Calculated properties

1. In2B2PAs3 in No. 8: r2SCAN+rVV10 (remark: doubtful: it includes the strain energy of another functional's geometry) E_f 0.09 eV per atom
2. scrutinyite-type SnO2, -4.5% biaxial strain in the (100) plane, other dimensions held: SCAN hole effective mass (harmonic mean over directions) 1.548 m_e, median optical transition energy 10.84 eV, E(ε) − E(0) 75.25 meV atom⁻¹, half-trace of the in-plane stress tensor (compression negative) -22.76 GPa
3. ZrFe2In5 in No. 139: PBEsol+DMFT max. long-lived d moment (PM state) 1.893 Bohr magnetons, maximum instantaneous local moment of a d shell 2.325 Bohr magnetons, quasi-particle mass in units of the bare band mass 4.130
4. Mn3Fe6Co2Ni4 in P-1: GGA-PBEsol (remark: doubtful) lattice parameter a 4.223 angstrom, cell length b 4.225 angstrom, unit cell dimension c 10.11 angstrom, calculated density 9.151 g/cm³, mean NN distance 2.427 angstrom
5. BaAs2O6 in C2/c, +1.5% uniaxial strain along [001], other dimensions held: HSE theoretical minimum direct band gap 4.926 eV, E(ε) − E(0) 1.328 meV atom⁻¹, uniaxial stress (+ tensile, − compressive) 2.370 GPa
6. CsCl-type CoSi, -0.8% uniaxial strain along [001]: N12 theoretical E_g 0.00 eV
7. LaZrAgN in No. 63, +1% biaxial strain in the (100) plane: GGA-PBEsol theoretical E_g 0.00 eV
8. MgGe2Sn2O5 in No. 8: HSE (remark: doubtful: it includes the strain energy of another functional's geometry) E_f -1.40 eV per atom
9. CrFe5Al4 in No. 123: GGA-PBEsol V/N 11.3 Å3/atom
10. CsDyO2 in No. 166: r²SCAN V/N 18.6 Å3/atom
11. Co2Pd2Ni in No. 107: PET-OMat-S (machine-learned potential) C44 100.9 GPa, Voigt-Reuss-Hill Poisson ratio ν_VRH 0.316, polycrystalline longitudinal elastic wave velocity v_l 5.233 km s⁻¹, polycrystalline shear wave velocity 2.713 km s⁻¹, θ_D from elastic constants 387.5 K
12. Mg3Ga2O6 in R3m: r2SCAN+rVV10 (remark: doubtful) hole effective mass (harmonic mean over directions) 2.596 m_e
13. VGe2 in No. 139: PBEsol+DMFT max. long-lived d moment (PM state) 0.210 Bohr magnetons, maximum instantaneous local moment of a d shell 1.902 Bohr magnetons, quasi-particle mass in units of the bare band mass 1.253
14. Li2HgBr4 in No. 82: HSE relative energy E_rel (reference: I-42m ordering) 0.451 meV atom⁻¹
15. Zn2CdBe4STe6 in Cm: GGA-PBEsol effective mass of electrons 0.46 m_e
16. HfWMn4 in No. 164: r²SCAN C33 410.8 GPa, C44 71.76 GPa, Voigt-Reuss-Hill Poisson ratio ν_VRH 0.368, polycrystalline longitudinal elastic wave velocity v_l 5.432 km s⁻¹, polycrystalline shear wave velocity 2.480 km s⁻¹, θ_D from elastic constants 354.9 K
17. Cd6SSeTe4 in No. 156: Stillinger-Weber (force field) V/N 31.3 Å3/atom
18. PrFe2C2 in No. 139: optPBE-vdW net spin moment 0.00 μB per atom
19. Ba2SrS3 in No. 164: r²SCAN θ_D from elastic constants 276.8 K
20. Mo5Ge3 in No. 140, -0.75% uniaxial strain along [001]: HSE density of states within about 0.4 eV of the Fermi energy 0.489 states/eV per atom
21. IrPd5Si3 in No. 119: HISS theoretical E_g 0.00 eV
22. Pt3Rh2CuAl6 in No. 65: LAK density of states within about 0.4 eV of the Fermi energy 0.281 states/eV per atom
23. Ti2Ta2Nb2C3 in No. 12: GGA-PBEsol V/N 13.4 Å3/atom
24. TaNbZn4Tl2 in No. 123: GGA-PBEsol V/N 16.8 Å3/atom